First-principles data

[GGA-PBEsol] Cr2MoVO6 (#146), neutral vanadium on the chromium site (site 1 of 2), 40-atom cell, from the pure elements: ΔE_f = -0.8 eV
[r²SCAN] Mg3La3Cu3As2P4 (#8) (remark: doubtful): CBM effective mass = 0.51 m_e
[HSE] La5Ru2Zn (#69), hafnium substitutional on lanthanum (3-fold site), 1 in 20 (remark: doubtful: it includes the strain energy of another functional's geometry): substitution energy E_sub = 0.6 eV
[WC] Au8Ag3, slab cut parallel to the (100) plane, about 13 Å thick ({510} on the underlying cubic axes), with Pt for the outermost Au: DOS within ~0.2 eV of E_F = 0.303 states/eV per atom